Simulation summary

Formula; Symmetry; System; Method; Remark; Result
orthorhombic La2CoO4; Cmce, orthorhombic; neutral V_{Co} center, relative to the pure elements, supercell of 28 atoms; DFT-r2SCAN; doubtful; formation energy E_f 0.0 eV
HfTiSe3Te; Pm, monoclinic; -; r²SCAN+D3(BJ); -; "lattice constant a 6.350 angstrom; cell parameter along the b axis 3.699 angstrom; c lattice constant 6.427 angstrom"
CaY2Au2ZnIn3; Imm2; -; N12; -; average volume per atom 22 Å³ per atom
K2H4CdCr2O10; P-1, triclinic; -; DFT-r2SCAN; -; heat of formation -1.7 eV atom⁻¹